a-InGaZnO₄, Zn atom (bonded to 3 O; to 4 O without the defect; 2.55 Å from the defect) at an O vacancy holding two H (charge +2; as one H on metal and a hydroxyl; the missing O was bonded to 2 Ga and 1 Zn; nearest metals Ga at 1.8 Å, Ga at 1.9 Å, Zn at 2.5 Å, Zn at 3.9 Å and Ga at 3.9 Å)
functional: HSE06 on r2SCAN geometries
remark: such values missed their lab check; a learned potential made the glass
electric quadrupole interaction constant C_Q(⁶⁷Zn): -54.1 MHz

alpha-quartz SiO₂ (P3₂21, #154), point defect Naᵢ, net magnetization 1 μB (q = 0), 0 μB (q = -1), metastable geometry for q = -1
functional: DD-r2SCAN + one-dimensional multiphonon theory with HSE06 coupling
remark: one charge is never the lowest (negative U); one vibration describes it poorly; near or past the s-wave limit, so it only shows fast capture; such values missed their lab check badly, and real capture can be far faster
direct multiphonon electron capture cross-section at 300 K, charge state 0: 8e-13 cm²

O in place of one Mo atom 1.5 Å below the Si-terminated Mo3Si(110) surface, O relaxes off the site
functional: r2SCAN+rVV10 on rescaled rev-vdW-DF2 geometries
remark: the same calculation in rev-vdW-DF2 missed its lab check on pure metals; metastable, as the impurity lies lower away from the site
ΔE for host + H₂O(g) → host with O replacing one Mo + H₂(g) + Mo(s): 1.97 eV
energy of the impurity at this site relative to the same kind of site 4.1 Å deep (negative means more stable here): -0.97 eV

diamond (C), point defect In_C, defect charge +1, spin moment 2 μB, phonon-electron scattering not included
functional: PBEsol (partly with r2SCAN force constants) + T-matrix and Boltzmann transport
remark: the same calculation in r2SCAN missed its lab check on dopants that give free carriers; leaves out scattering by the defect's spin or reorientation; rough, as its spin state depends on the k-points
κph (T = 300 K, n_def = 1 × 10¹⁷ cm⁻³): 2270 W m⁻¹ K⁻¹
κL at 300 K with 1 × 10¹⁸ defects/cm³: 2020 W m⁻¹ K⁻¹
phonon thermal conductivity at 300 K and a defect density of 1 × 10¹⁹ cm⁻³: 1210 W m⁻¹ K⁻¹
lattice heat conductivity for 1 × 10²⁰ defects per cubic centimetre at 300 K: 359 W m⁻¹ K⁻¹

isolated neutral Ge–Sb atom pair, lowest-energy spin-unrestricted solution found
functional: scalar-relativistic LDA
remark: unlike r2SCAN's
excess of α over β electrons at an interatomic distance of 0.5 Å: 1

substitutional Nb on one Si site 3.0 Å below the Si-terminated NiSi₂(111) surface
functional: RPBE on rescaled rev-vdW-DF2 geometries
remark: the same calculation in rev-vdW-DF2 missed its lab check on pure metals
substitution energy of Nb for Si relative to bulk Nb and bulk Si: 0.39 eV
energy of the impurity at this site relative to the same kind of site 4.6 Å deep (negative means more stable here): -0.21 eV

non-crystalline Al₂O₃ with 7.2 surface OH groups per square nanometer, Mo(CO)6 adsorbed on a full inhibitor layer of hexanethiol (bound by HexSH + OH* → C6H13S* + H2O; 4.5 per nm²), less one molecule per cell,, A = 1.11 nm², P = 10 Pa
functional: transition-state theory on ωB97M-V//r2SCAN+rVV10
remark: not checked against measurements; one patch of a glass that a learned potential made; the slab has a lower form; with estimated vibrations
log10 θeq of the intact molecule at 250 °C, neglecting reactions: -7.7

gas-phase reaction H2O2 → H2 + O2
functional: r2SCAN+rVV10//PBE0-D3(BJ)
remark: not checked against measurements
reaction enthalpy at 298 K: 100.8 kJ/mol

CH₃CH₂OH/Ru(0001) with 1.9 EtCp nm⁻² preadsorbed, supercell area of 1.59 nm²
functional: rev-vdW-DF2
longest C–H bond in the adsorbed species: 1.11 Å
length of the C–C bond in the adsorbed state: 1.51 Å
intra-adsorbate C–O bond length: 1.45 Å
intra-adsorbate O–H bond length: 0.99 Å

HCl/W(110), clean surface, molecular adsorbate, areal density 0.88 nm⁻²
functional: RPBE
remark: the same calculation in r2SCAN+rVV10 missed its lab check; at best metastable, as a reacted form is lower in r2SCAN+rVV10
adsorbate binding energy Eb (more negative = stronger binding): -0.04 eV

wurtzite-phase ZnO (101̄0) surface without adsorbates, etch step CF4(g) → CF3 (on 1 O) + F (on 2 Zn) (CF4 breaking its C-F bond), cell area 1.34 nm²
functional: r2SCAN+rVV10
outward dipole moment of the cell with the products adsorbed, relative to the unreacted surface: -0.25 e Å

gaseous Rh(MeCp)(chd), chd: 1,3-cyclohexadiene
functional: ωB97M-V//PBE0-D3(BJ)
spin multiplicity of the lowest-energy spin state: 1

the gas-phase dissociative ionization e⁻ + ZnCl(NEtMe) → ZnCl + NEtMe⁺ (rearranged) + 2 e⁻
functional: PBE0-D3(BJ)//ωB97X-D3(BJ)
remark: not checked against measurements
reaction threshold energy from thermochemistry at 0 K: 8.01 eV

Si(100)-(2×1), with one H on each dimer atom versus amorphous SiO2 with 4.1 OH per nm², initial uptake of tricarbonyl(1,3-cyclohexadiene)ruthenium with no inhibitor, precursor at 10 Pa
functional: transition-state theory on ωB97M-V//r2SCAN+rVV10 (no better than guessing on published processes)
remark: r2SCAN+rVV10 missed its lab check on sticking probabilities; first steps on ideal surfaces, not a film's selectivity; one patch of a glass that a learned potential made; the limits are for a further step that takes 1 s or no time; the slab has a lower form; this approach missed its lab check on selectivity; uptake on SiO2 may be too low
lower limit of log₁₀[r_uptake(H-terminated Si)/r_uptake(SiO₂)] at 150 °C: -11.5
lower limit of log₁₀[r_uptake(H-terminated Si)/r_uptake(SiO₂)] at 250 °C: -9.2
lower limit of log₁₀[r_uptake(H-terminated Si)/r_uptake(SiO₂)] at 350 °C: -7.4
high end of the range of log10(rate of uptake on Si with H termination / rate on SiO₂) at 150 °C: -3.8
high end of the range of log10(rate of uptake on Si with H termination / rate on SiO₂) at 250 °C: -3.1
high end of the range of log10(rate of uptake on Si with H termination / rate on SiO₂) at 350 °C: -2.6

reaction Si(NH₂)₄(g) + e⁻ → Si(NH₂)₃⁺(g) + NH₂(g) + 2e⁻
functional: r2SCAN-D4//ωB97X-D3(BJ)
remark: not checked against measurements
reaction threshold energy from thermochemistry at 0 K: 10.00 eV

reaction Ni(CH2CHCH2)(Cp)* → Ni(CH2CHCH2)* + (Cp)* on Ni/Si-terminated NiSi(111) precovered with 2.6 Si per nm², supercell area of 1.16 nm²
functional: harmonic transition-state theory on rev-vdW-DF2
remark: this method missed its lab check on clean surfaces' barriers; DFT didn't follow the whole path; may be too fast, as any rise to the separated fragments isn't counted
base-10 logarithm of the forward reaction rate constant in s⁻¹ at 200 °C: 5.7
base-10 logarithm of the forward reaction rate constant in s⁻¹ at 300 °C: 7.0
base-10 logarithm of the forward reaction rate constant in s⁻¹ at 400 °C: 8.0
log10 of the probability of reaction per surface impingement from the gas at 300 °C: 0.0